DFT results

15R-SiC in R3m (+1.5% shear strain between [11-20] and [1-100]) was studied in AK13, where its CBM effective mass equals 0.39 m_e. Experiment gives unstrained SiC (15R, R3m) an electron mass of 1 m_e.
MgCd4Zn3S8 in P3m1 was studied in GLLB-SC, where its CBM effective mass equals 0.21 m_e.
tungstenite (WS2) in P63/mmc (applied [11-20]–[1-100] shear of +2.4%) was studied in GFN1-xTB (tight binding) (remark: doubtful), where its CBM effective mass equals 0.93 m_e.
GeSe2 in P3121 was studied in PBEsol+D3(BJ), where its CBM effective mass equals 0.49 m_e.
Within r²SCAN, C16H11N3 in P-1 (at 2 GPa) (remark: doubtful) is found to have a CBM effective mass of 5.06 m_e.
K2CdTiO4 in I-4 (applied [001]–[110] shear of +3.38%) was studied in vdW-DF-C09 (remark: doubtful: the differences between the cells may be largely numerical noise or rounding), where its CBM effective mass equals 0.68 m_e.
Sr2BiTaO6 in Fm-3m was studied in TPSS, where its CBM effective mass equals 0.57 m_e.
ZrTeS4 in P2/m was studied in MS0 (remark: doubtful), where its CBM effective mass equals 0.29 m_e.
Within GGA-PBEsol, RbPtO6I in P-31c (remark: doubtful) is found to have a CBM effective mass of 1.16 m_e.
Ga2AlP3 in Cm (at 2 GPa) was studied in PBEsol+D3 (remark: doubtful), where its CBM effective mass equals 0.28 m_e.
Within r2SCAN+D3(BJ), ZrSnS2Se2 in P3m1 ((0001) in-plane biaxial strain of +2.4%) is found to have a CBM effective mass of 0.48 m_e.
NaFeAlH6 in P312 ((0001) in-plane biaxial strain of -1.5%) was studied in WC, where its CBM effective mass equals 1.10 m_e.
LiHg2TlTe4 in I-42m was studied in PBEsol+D3(BJ) (remark: doubtful: the gap is so narrow that the bands may be inverted), where its CBM effective mass equals 0.04 m_e.
Within r²SCAN, Cd4S2SeTe in P3m1 is found to have a CBM effective mass of 0.11 m_e.
Within r²SCAN, 2H-WSe2 in P63/mmc (applied [11-20]–[1-100] shear of +3.38%) (remark: doubtful) is found to have a CBM effective mass of 0.52 m_e.
Ge2H6Zn in P21/c was studied in rVV10, where its CBM effective mass equals 0.43 m_e.
Within DFT-LDA, Li5PS in P4/mmm is found to have a CBM effective mass of 0.52 m_e.
Within HSE, MgIn2CdCl6 in R3 is found to have a CBM effective mass of 0.45 m_e.
SrCaTi2O6 in I-42m was studied in r2SCAN+rVV10, where its CBM effective mass equals 0.83 m_e.
C4Br4S3 in P-1 (at 2 GPa) was studied in r2SCAN+D3(BJ), where its CBM effective mass equals 1.23 m_e.
SrSe in Pm-3m (on the lattice of BaSe) was studied in WC, where its CBM effective mass equals 0.40 m_e.
CClN in R3m was studied in DFT-LDA, where its CBM effective mass equals 1.23 m_e.
Within GGA-PBEsol, Ba2YInAg2S2Se4 in C2/m (-0.75% uniaxial strain along [100]) is found to have a CBM effective mass of 0.18 m_e.
Within TM, YbCl2 in P-3m1 is found to have a CBM effective mass of 0.40 m_e.
Within HSE, BeMg3S4 in I-42m is found to have a CBM effective mass of 0.42 m_e.
Cu2ZnGa2S5 in Cm ((010) in-plane biaxial strain of -1.2%) was studied in r²SCAN, where its CBM effective mass equals 0.19 m_e.
C7Cl5N in Pc was studied in rVV10, where its CBM effective mass equals 2.32 m_e.
Within SCAN, ScLuO3 in R-3c is found to have a CBM effective mass of 0.68 m_e.
Within HSE, SrHOI in P63mc is found to have a CBM effective mass of 0.34 m_e.
Li3AcAs2 in P-3m1 was studied in r²SCAN, where its CBM effective mass equals 0.34 m_e.
Within PBEsol+D3(BJ), CaAg2Se2 in P-3m1 is found to have a CBM effective mass of 0.09 m_e.
Rb3Nb2S11 in C2/c (on the lattice of K3Nb2S11) was studied in HSE (remark: doubtful: the differences between the cells may be largely numerical noise or rounding), where its CBM effective mass equals 3.76 m_e.